When Tl₄CrBr₆ (P4/mnc) is calculated with r2SCAN+U+rVV10, the largest sphere-integrated spin magnetisation is 3.57 μB, the mean spin splitting ⟨ΔEs⟩ of the filled bands (topmost 1 eV) is 0.001 eV, the average spin splitting in the lowest 1 eV of unoccupied states is 0.001 eV and the total energy of the lowest non-AM ordering minus that of the lowest AM ordering is -0.5 meV per magnetic atom.

When RbC₆O₂Br₄ (P2₁2₁2₁) is calculated with DFT (r2SCAN), the dE_g/dP is -35.9 meV/GPa, the computed change in band gap per unit volumetric strain is 0.29 eV, the computed volume deformation potential of the minimum direct band gap is 0.83 eV, the normalized volume derivative of the magnetic moment, (V/M)(dM/dV) is 0.04 and the bulk modulus of elasticity is 8.1 GPa.

When C₁₆H₁₉NO₄ (P2₁) is calculated with r2SCAN+rVV10, the nitrogen electric field gradient (Vzz) is -10.8 ×10²¹ V/m², the asymmetry parameter of the electric field gradient at N is 0.73, the N quadrupolar coupling magnitude is 5.34 MHz and the highest NQR transition frequency for N is 4.98 MHz.

When V₄Mo₃Cr (P4/mmm) is calculated with DFT (r2SCAN), the unscreened free-carrier plasma energy ħω_p is 6.42 eV, the minimum unscreened plasma energy over polarizations is 5.26 eV, the lowest bulk plasmon energy is 11.20 eV, the αs (opaque sample) is 35 %, the VLT (10 nm film) is 14 % and the hyperbolic window width is 0.00 eV.

When Y6IrAg5 (Cmmm) is calculated with DFT (r2SCAN), the ωp is 3.98 eV, the rms Fermi velocity ⟨v_F²⟩^(1/2) is 4.63 ×10⁵ m/s, the electrical resistivity times electron MFP is 15.5 ×10⁻¹⁶ Ω m², the lowest plasma frequency ωp is 3.62 eV, the largest principal plasma frequency is 4.35 eV and the resistivity–mean free path product along the best axis is 13.7 ×10⁻¹⁶ Ω m².

We ran DFT (r2SCAN) on FeRh₆Zn (P4/mmm) and found that its Fe 3d contribution to N(EF) in states per eV per Fe atom is 0.47, its Rh 4d contribution to N(EF) in states per eV per Rh atom is 1.02 and its Zn 3d contribution to N(EF) in states per eV per Zn atom is 0.024.

When Nb₃CP (Cmcm) is calculated with DFT (r2SCAN), the mean Bader charge on niobium atoms is 1.17 e, the mean Bader charge on carbon atoms is -1.87 e and the mean Bader charge on phosphorus atoms is -1.63 e.

We ran DFT (r2SCAN) on CaCoGe2 (Cmcm) and found that its DOS(EF) is 0.49 per eV per atom.

When Sc₂Fe (I4/mmm) is calculated with DFT (r2SCAN), the resistivity–mean free path product along the worst axis is 85.2 ×10⁻¹⁶ Ω m².

We ran r2SCAN+U on FrW₂O₆ (I4₁/amd) and found that its formation energy per atom is -2.2 eV/atom.

We ran r2SCAN+U+rVV10 on Tl₂CrI₆ (Fm3̄m) and found that its modulus of the Cr atomic spin moment with SO coupling is 3.11 μB.

When SrLaGa₄ (P6/mmm) is calculated with DFT (r2SCAN), the La 5d orbital occupancy per atom is 2.0, the occupied La 5d band center relative to the Fermi level is -1.99 eV, the La 4f orbital occupancy per atom is 0.1, the occupied La 4f band center relative to the Fermi level is -1.41 eV, the Ga 4s orbital occupancy per atom is 1.0 and the occupied Ga 4s band center relative to the Fermi level is -6.57 eV.